Simulation summary

PBEsol gives cubic NiMgAs [F4̄3m, cubic] (on the lattice of NiZnAs) a bulk modulus of 136 GPa.
r2SCAN gives rhombohedral BaSrCd₂ [R3m, rhombohedral] a bulk modulus of 15 GPa.
PET-OMat-S (machine-learned potential) gives SrMoFeP2 [I-4m2] a bulk modulus of 73 GPa.
PBEsol predicts that trigonal InGeO₃ [P3̄1m, trigonal] has a bulk modulus of 107 GPa.
r2SCAN predicts that hexagonal Zr₃RhFe₂Al₃ [P6̄2m, hexagonal] has a bulk modulus of 153 GPa.
PBEsol gives KYCoCl6 [P312] a bulk modulus of 18 GPa.
PET-OMat-S (machine-learned potential) gives hexagonal Au₂Bi₃ [P6₃/mmc, hexagonal] a bulk modulus of 72 GPa.
PET-OMAD-S (machine-learned potential) predicts that trigonal SrCa₃Au₄ [P3m1, trigonal] has a bulk modulus of 32 GPa.
MACE-MPA-0 (machine-learned potential) gives NbMoCo6 [P-6m2] a bulk modulus of 233 GPa.
PET-MAD-S 1.6 (machine-learned potential) gives rhombohedral LaZrN₂ [R3̄m, rhombohedral] a bulk modulus of 165 GPa.
r2SCAN predicts that trigonal Cr₄Zn₂CAs [P3̄m1, trigonal] (remark: doubtful) has a bulk modulus of 83 GPa.
PET-OMat-S (machine-learned potential) predicts that monoclinic Na₂In₂S₃Te [C2, monoclinic] (on the lattice of Ag2In2S3Te) has a bulk modulus of 35 GPa.
rVV10 predicts that monoclinic TaHf₂S₂Se₄ [Cm, monoclinic] has a bulk modulus of 39 GPa.
SevenNet-l3i5 (machine-learned potential) predicts that monoclinic HfTi₂O₆ [C2/m, monoclinic] has a bulk modulus of 141 GPa.
PET-OMat-S (machine-learned potential) predicts that tetragonal FeRh₂Ga [P4/mmm, tetragonal] has a bulk modulus of 180 GPa.
PET-OMAD-S (machine-learned potential) predicts that cubic Pt₂CuZn [Fm3̄m, cubic] has a bulk modulus of 192 GPa.